Calculated properties

Q: What does GGA-PBE give for chalcopyrite CdSiAs₂ (space group I4̄2d, No. 122)?
A: The volume is 25 Å³/atom.

Q: What does r2SCAN+rVV10 give for CaHg₂Cl₆ (space group Pnnm, No. 58)?
A: The volume is 26 Å³/atom.

Q: What does r²SCAN give for Gd₂CdSe₄ (space group Fd3̄m, No. 227)?
A: The volume is 30 Å³/atom.

Task: estimate the r²SCAN result for Ce2Tl (space group I4/mcm).
Answer: volume 33 Å³/atom

Task: estimate the r²SCAN result for ZrIrP (space group F-43m).
Answer: volume 18 Å³/atom

Q: What does HSE give for SrN₂ (space group I4/mmm, No. 139)?
A: The volume is 16 Å³/atom.

Q: What does r²SCAN give for Na₅SbO₅ (space group C2/m, No. 12)?
A: The volume is 13 Å³/atom.

Q: What does HSEsol give for TlBaBiF6 (space group P-6)?
A: The volume is 16 Å³/atom.